Simulation summary

Crystal & Space group & System & Functional & Result \\
\hline
AlGa$_{2}$PAs$_{2}$ & I$\bar{4}$m2 & +2% [100] uniaxial strain & DFT (LDA) & energy relative to the unstrained cell 3.227 meV/atom; uniaxial stress, positive in tension 2.393 GPa \\
Ti4PN2S & P-6m2 & - & DFT (r2SCAN) & resistivity from phonons at 300 K (in the basal plane) 23.23 μΩ cm; resistivity from phonons at 300 K (along c) 26.18 μΩ cm; electron-phonon coupling constant λ 0.361; electrons' mean free path at 300 K 6.385 nm \\
Ti$_{4}$GaB$_{2}$S & P$\bar{6}$m2 & - & DFT (PBEsol) & bulk modulus 138 GPa \\
Ti4ZnSiC2 & P-6m2 & - & mBEEF & density of states within about 0.2 eV of the Fermi level 0.448 states/eV per atom \\
Rh$_{3}$Si & I4/mcm & - & DFT (PBEsol) & formation energy -0.54 eV per atom \\
W$_{3}$MoRu$_{2}$ & Cmmm & - & DFT (PBEsol) & density of states within about 0.2 eV of the Fermi level 0.782 states/eV per atom \\
Na2InSbI3Br3 & P1 & - & DFT (PBEsol) & volume 36.3 Å³ per atom \\
Ba$_{2}$GeO$_{4}$ & I4/mmm & +2% [001] uniaxial strain, lateral dimensions fixed & hybrid DFT (HSE06) & mean distance to the nearest neighbour 2.152 Å; shortest distance from O to its first shell of neighbours 1.870 Å; longest distance from O to its first shell of neighbours 1.991 Å \\